Computed values

r²SCAN+D4 predicts that Ge<sub>2</sub>Sb<sub>2</sub>Te<sub>5</sub> (GST225) (P3m1) has a density of 6.19 g/cm³ and an energy above competing phases of 22 meV/atom. In experiments on Ge2Sb2Te5 (trigonal, P-3m1), the density is 6.35 g/cm³ (single crystal, X-ray density).

r²SCAN+D4 predicts that tetragonal bismuth(III) oxybromide has a lowest optical vibration at Γ of 58 cm⁻¹, a highest vibration at Γ, with the longitudinal shift of 525 cm⁻¹ and a least principal static permittivity of 8.44.

phonons alone in r²SCAN, at 300 K gives LaCoGe3 (I4mm) a mean free path of electrons at 300 K in r2SCAN of 8.6 nm.

r²SCAN+rVV10 gives tantalum molybdenum selenide (TaMoSe<sub>4</sub>) (Cm) a magnetic moment of 0.00 μB per atom.

at 0 K, r²SCAN+D4 gives LuYBi2O6 (R3) a largest clamped Pockels coefficient r of 20.50 pm/V, a largest clamped n³r of 231.3 pm/V and a clamped n³r over the permittivity along the field in the best direction of 8.08 pm/V.

r²SCAN predicts that the Sr-Mg-Cd compound Sr<sub>2</sub>MgCd<sub>2</sub> (Immm) has a volume of 32.4 Å³ per atom.

r²SCAN predicts that Na2Sr2Ti4VSi2O16(PO4) (Pc) has a largest coupling of a longitudinal thickness vibration of 4.9 %, a largest longitudinal piezoelectric strain coefficient of 8.2 pC/N, a largest longitudinal piezoelectric stress coefficient of 1.19 C/m², a largest transverse coefficient e31,f of a clamped film of 0.28 C/m², a largest longitudinal piezoelectric voltage coefficient of 47.7 mV m/N and a largest harvesting figure e31,f²/ε of 0.5 GPa.

r²SCAN+rVV10, from the optical spectrum gives Y8Ru4N3 (P4/mmm) (wavelength: 633, thickness: 10) a plasma energy of the free electrons of 4.16 eV.